Calculated properties

When the reaction O-H* + Hf(NMe2)4 → O-Hf(NMe2)3* + HNMe2 (Hf(NMe2)4 = tetrakis(dimethylamido)hafnium) at a full inhibitor layer of 2,2,6,6-tetramethyl-3,5-heptanedione (enol) (bound by Hthd + OH* → C11H19O2* + H2O; 1.4 per nm²), less one molecule per cell, on a-SiO2 with an OH site density of 4.1 sites/nm² (1.45 nm² cell) is calculated with HSE06-D3(BJ)//r²SCAN+rVV10 (remark: not checked against measurements; one patch of a glass that a learned potential made; other bonds change too; the slab has a lower form), the ΔE_rxn (separated reactants → adsorbed products) is -3.52 eV and the ΔE, separated reactants → separated products is -1.69 eV.

We ran HSE06-D3//r²SCAN+rVV10 on SiH(NMe2)3 adsorbed on a free monolayer of h-BN (coverage 0.74 per nm², intact) (remark: not checked against measurements) and found that its electronic adsorption energy ΔE_ads, exothermic negative is -0.58 eV.

When Si-site Au in zinc-blende Ge0.5Si0.5 (ordered model, charge -1, no free-carrier scattering, 1e20 defects/cm³) is calculated with r²SCAN + T-matrix and Boltzmann transport (remark: this method missed its lab check on dopants that give free carriers; rough, as its electronic state depends on the k-points; the real, disordered material conducts heat much less well; sensitive to a small gap between the defect's levels), the loss of lattice thermal conductivity (LTC) at 300 K is 79 % and the 300 K thermal resistivity rise due to defects is 30 m K/kW.

When a Ga atom (bonded to 4 O; 2.86 Å from the defect) at interstitial H (charge +1; as a hydroxyl; nearest metals Ga at 2.5 Å, Ga at 2.6 Å, In at 2.6 Å, Ga at 2.9 Å and Zn at 3.1 Å) in InGaZnO4 in the amorphous state is calculated with r²SCAN (remark: not checked against measurements; a learned potential made the glass; without the cell's charged background, about 0.2 eV higher per unit of positive charge; with the core hole its sign may differ), the Ga 1s binding energy shift in the initial-state approximation, relative to the Ga mean in the pristine film is -0.26 eV and the defect-induced initial-state shift in the Ga 1s binding energy of the same atom is 0.09 eV.